Calculated properties

Q: What does rigid-ion Morse (force field) give for SrCaTiSnO$_{6}$ (#82) (under biaxial strain of -0.5% in the (100) plane)?
A: The energy relative to the unstrained cell is 0.633 meV/atom and the mean in-plane stress, positive in tension is -1.662 GPa.

Task: estimate the EAM (force field) result for L10 PdPt (#123).
Answer: energy relative to the R-3m order 13.94 meV/atom

Q: What does r²SCAN give for RuCo$_{6}$ (#63)?
A: The density of states within about 0.4 eV of the Fermi level is 0.935 states/eV per atom, the spin polarisation near the Fermi level is -51.31 % and the largest spin moment on one atom is 1.943 μB.

Q: What does GGA-PBEsol give for anatase hafnium oxide (+1.2% shear, axes [110] and [001])?
A: The energy relative to the unstrained cell is 0.171 meV/atom and the shear stress is 0.319 GPa.